First-principles data

DFT-HSE06 run on diamond cubic Si (Fd-3m), defect pair of indium on a lattice site and carbon at an interstitial site (In_Si–C_i), most stable geometry for each charge state finished: E(0/-) - E_VBM = 0.64 eV, pressure coefficient of the energy separation from the VBM up to the (0/-1) level = -7 meV/GPa, pressure coefficient of EC − ε(0/-1) = -11 meV/GPa
DFT-HSE06 run on cubic AlAs, arsenic vacancy (V_As), most stable geometry for each charge state (remark: not checked against measurements) finished: E(3+/+) - E_VBM = 0.34 eV, pressure coefficient of the energy separation from the VBM up to the (+3/+1) level = -98 meV/GPa, pressure coefficient of EC − ε(+3/+1) = 76 meV/GPa
r2SCAN with HSE06 band edges run on ceria (CeO2) (Fm-3m), tungsten at an interstitial site (W_i) (remark: a lower state may be missing; spin-orbit coupling matters here, and is left out; less sure for a partly filled d or f shell; r2SCAN misplaces the host's 4f levels; a charge may not be stable; the host's gap may be too narrow) finished: E(3+/2+) - E_VBM = 1.91 eV, E_CBM - E(3+/2+) = 1.72 eV
DD-r2SCAN run on 2H-AlN, antisite nitrogen on the aluminum sublattice (N_Al), total magnetization (μB): 0 for q = +2, 1 for q = +1 finished: E(2+/+) - E_VBM = 1.59 eV, E_CBM - E(2+/+) = 5.06 eV
DD-RSH-CAM run on ferroelectric LiTaO3 (R3c), Si on Ta's site (remark: this method missed its lab check) finished: E(3+/2+) - E_VBM = 2.42 eV, E_CBM - E(3+/2+) = 4.20 eV, E(2+/-) - E_VBM = 2.54 eV, E_CBM - E(2+/-) = 4.08 eV
dielectric-dependent range-separated hybrid r2SCAN run on Ge_Ga in free-standing monolayer GaSe (remark: such values missed their lab check) finished: E(+/0) - E_VBM = 2.25 eV, E_CBM - E(+/0) = 1.49 eV, charge-state transition energy E(+1/0) on the absolute vacuum scale = -4.54 eV, E(0/-) - E_VBM = 2.70 eV, E_CBM - E(0/-) = 1.03 eV, charge-state transition energy E(0/-1) on the absolute vacuum scale = -4.09 eV
HSE06 + a hydrogenic model with r2SCAN's band mass run on MgAl2O4 spinel (Fd-3m), interstitial Na (remark: a lower state may be missing; the host's gap may be too narrow; this method missed its lab check) finished: E(+/0) - E_VBM = 7.10 eV, E_CBM - E(+/0) = 0.08 eV
G0W0@r2SCAN + r2SCAN relaxation energies run on α-Si3N4, iridium incorporated on the silicon sublattice (Ir_Si), Wyckoff 6c, CN = 4 (N), d_avg = 1.74 Å (remark: spin-orbit coupling matters here, and is left out; less sure for a partly filled d or f shell; an unsure finite-size correction; the host's gap may be too narrow; not converged with the cell's size; not checked against measurements) finished: E(3-/4-) - E_VBM = 5.30 eV, E(4-/5-) - E_VBM = 5.92 eV
DFT-r2SCAN run on O_i in low-density a-InGaZnO4 (ρ = 4.75 g/cm³), site of a peroxide dumbbell at defect charge 0, one O lying 1.90 and 1.95 Å from two Ga atoms, its partner 2.07 Å from Zn and 2.33 Å from In (remark: a learned potential made the glass; not checked against measurements, and a related check on crystals missed; one site in one model) finished: E(0/2-) - E_VBM = 0.73 eV
r2SCAN+rVV10 run on Br adatom on a freestanding 2H-WSe2 monolayer (remark: such values missed their lab check) finished: E(+/0) - E_VBM = -0.33 eV, E_CBM - E(+/0) = 2.03 eV, charge-state transition energy E(+1/0) on the absolute vacuum scale = -5.67 eV, E(0/-) - E_VBM = 0.72 eV, E_CBM - E(0/-) = 0.98 eV, charge-state transition energy E(0/-1) on the absolute vacuum scale = -4.62 eV
dielectric-dependent range-separated hybrid r2SCAN run on substitutional Al on the S site in freestanding 2H-MoS2 monolayer (remark: such values missed their lab check) finished: E(-/2-) - E_VBM = 2.85 eV, E_CBM - E(-/2-) = -0.10 eV, charge-state transition energy E(-1/-2) on the absolute vacuum scale = -3.81 eV
DFT-HSE06 run on beta-Ga2O3 (C2/m), Ni on Ga's site, on the Ga site with 6 O neighbours at a mean 2.00 Å, net spin 1 μB at charge 0 and 2 μB at charge -1 finished: E(0/-) - E_VBM = 1.77 eV, E_CBM - E(0/-) = 2.44 eV
DD-RSH-CAM run on As2Se3 (C2/m), Cr on As's site, on the 4i site with 6 Se neighbours at a mean 2.68 Å (remark: less sure for a partly filled d or f shell; a charge may not be stable; this method missed its lab check) finished: E(0/-) - E_VBM = 0.88 eV, E_CBM - E(0/-) = 0.05 eV
r2SCAN+rVV10 run on Pt interstitial inside the layer of free-standing monolayer 1T-PtS2 (remark: the same atoms are lower as another defect; such values missed their lab check) finished: E(+/0) - E_VBM = 0.42 eV, E_CBM - E(+/0) = 1.65 eV, charge-state transition energy E(+1/0) on the absolute vacuum scale = -6.26 eV, E(0/-) - E_VBM = 1.77 eV, E_CBM - E(0/-) = 0.29 eV, charge-state transition energy E(0/-1) on the absolute vacuum scale = -4.91 eV
r2SCAN with HSE06 band edges run on ordered Hf0.5Zr0.5O2 (P2_1), carbon at an interstitial site (C_i), alloy with an ordered atomic arrangement (remark: a lower state may be missing; a charge may not be stable; the host's gap may be too narrow) finished: E(2+/+) - E_VBM = 3.17 eV, E_CBM - E(2+/+) = 2.53 eV, E(+/0) - E_VBM = 3.26 eV, E_CBM - E(+/0) = 2.45 eV, E(0/-) - E_VBM = 3.39 eV, E_CBM - E(0/-) = 2.31 eV
dielectric-dependent range-separated hybrid r2SCAN run on substitutional Y on the Mo site in freestanding 2H-MoTe2 monolayer (remark: such values missed their lab check) finished: E(0/-) - E_VBM = 0.95 eV, E_CBM - E(0/-) = 0.96 eV, charge-state transition energy E(0/-1) on the absolute vacuum scale = -4.45 eV, E(-/2-) - E_VBM = 1.57 eV, E_CBM - E(-/2-) = 0.33 eV, charge-state transition energy E(-1/-2) on the absolute vacuum scale = -3.83 eV
rev-vdW-DF2 run on substitutional OH on the S site in freestanding single-layer 1T-ZrS2 (remark: depends on the cell's size; such values missed their lab check) finished: E(0/-) - E_VBM = 1.73 eV, E_CBM - E(0/-) = -0.59 eV, charge-state transition energy E(0/-1) on the absolute vacuum scale = -4.86 eV
G0W0@r2SCAN + r2SCAN relaxation energies run on ZrO2 (Pca2_1), molybdenum incorporated on the zirconium sublattice (Mo_Zr) (remark: less sure for a partly filled d or f shell; a charge may not be stable; the carriers may be the host's own; the host's gap may be too narrow; not converged with the cell's size; not checked against measurements) finished: E(3-/4-) - E_VBM = 5.25 eV
PBEsol on r2SCAN geometries run on an extra Li atom in amorphous Al2SiO5, mean over cells' lowest sites (remark: not checked against measurements; a learned potential made the glass; charge or spin leaves the guest in some cells) finished: E(+/0) - E_VBM = 3.85 eV
DD-RSH-CAM run on ordered In0.75Al0.25As (P-43m), carbon at an interstitial site (C_i), alloy with an ordered atomic arrangement (remark: a charge may not be stable; a lower state may be missing; spin-orbit coupling matters here, and is left out; this method missed its lab check) finished: E(2+/+) - E_VBM = 0.13 eV, E_CBM - E(2+/+) = 1.02 eV
r2SCAN+rVV10 with HSE06 band edges run on AlSb (F-43m), S on Sb's site (remark: spin-orbit coupling matters here, and is left out; this method missed its lab check) finished: E(+/0) - E_VBM = 1.50 eV, E_CBM - E(+/0) = 0.26 eV [expt.: AlSb (zinc-blende, F-43m): defect level below the conduction band = 146.5 meV (single crystal, for S, 10 K, donor, substitutional on Sb site; optical transition plus effective-mass 2P± binding energy, infrared absorption)]
DD-RSH-CAM run on zinc-blende ZnSe (F-43m), tungsten at an interstitial site (W_i) (remark: a lower state may be missing; spin-orbit coupling matters here, and is left out; less sure for a partly filled d or f shell; this method missed its lab check) finished: E(3+/2+) - E_VBM = 1.14 eV, E_CBM - E(3+/2+) = 1.94 eV, E(2+/+) - E_VBM = 1.91 eV, E_CBM - E(2+/+) = 1.17 eV, E(+/0) - E_VBM = 2.66 eV, E_CBM - E(+/0) = 0.42 eV
DD-RSH-CAM run on tungstenite (WS2) (P6_3/mmc), carbon incorporated on the sulfur sublattice (C_S) finished: E(0/-) - E_VBM = 0.66 eV, E_CBM - E(0/-) = 0.96 eV
r2SCAN+rVV10 with HSE06 band edges run on hexagonal CdSe, phosphorus incorporated on the cadmium sublattice (P_Cd) (remark: spin-orbit coupling matters here, and is left out; a charge may not be stable; an unsure finite-size correction) finished: E(3+/2+) - E_VBM = 0.23 eV, E_CBM - E(3+/2+) = 1.35 eV
HISS run on alpha-GaN, phosphorus incorporated on the nitrogen sublattice (P_N), total magnetization (μB): 1 for q = +1, 0 for q = 0 (remark: this method missed its lab check) finished: E(+/0) - E_VBM = 0.35 eV, E_CBM - E(+/0) = 3.71 eV
DFT-HSE06 run on zinc-blende SiC, ruthenium incorporated on the silicon sublattice (Ru_Si) (remark: less sure for a partly filled d or f shell; a charge may not be stable) finished: E(2+/+) - E_VBM = 0.02 eV, E_CBM - E(2+/+) = 2.21 eV
rev-vdW-DF2 run on Pd on Pt's site beside a vacancy of Se in free-standing monolayer 1T-PtSe2 (remark: such values missed their lab check) finished: E(-/2-) - E_VBM = 2.12 eV, E_CBM - E(-/2-) = -0.81 eV, charge-state transition energy E(-1/-2) on the absolute vacuum scale = -3.75 eV
DD-PBE0 on r2SCAN geometries run on extra Na atom in organosilicate glass (SiCOH), CH2 bridge fraction 25%, average of the lowest-energy sites of the cells (remark: not checked against measurements; the glass is a bond-switching model; charge or spin leaves the guest in some cells; an electronic state is unsure) finished: E(+/0) - E_VBM = 7.03 eV
HISS run on monoclinic HfO2 (P2_1/c), rhodium at an interstitial site (Rh_i), total magnetization (μB): 1 for q = 0, 0 for q = -1 (remark: one charge is never the lowest (negative U); this method missed its lab check) finished: E(0/-) - E_VBM = 4.96 eV, E_CBM - E(0/-) = 1.61 eV
DFT-r2SCAN run on anatase (TiO2), iron incorporated on the titanium sublattice (Fe_Ti), most stable geometry for each charge state (remark: one charge would lose its carrier to a band; not checked against measurements) finished: E(-/2-) - E_VBM = 2.71 eV, pressure coefficient of the energy separation from the VBM up to the (-1/-2) level = 6 meV/GPa, pressure coefficient of EC − ε(-1/-2) = -9 meV/GPa
DFT-HSE06 run on Y3Al5O12 garnet, boron incorporated on the aluminum sublattice (B_Al), at the 24d position, 4 × O at ⟨d⟩ = 1.77 Å (remark: a charge may not be stable; the host's gap may be too narrow) finished: E(+/0) - E_VBM = 1.01 eV, E_CBM - E(+/0) = 5.29 eV
r2SCAN+rVV10 run on O on S's site in free-standing monolayer SnS (puckered) (remark: the carrier is lower when delocalised; one charge is never the lowest in HSE06 (negative U); an unsure charge correction; such values missed their lab check) finished: E(2+/+) - E_VBM = -0.05 eV, E_CBM - E(2+/+) = 1.92 eV, charge-state transition energy E(+2/+1) on the absolute vacuum scale = -5.00 eV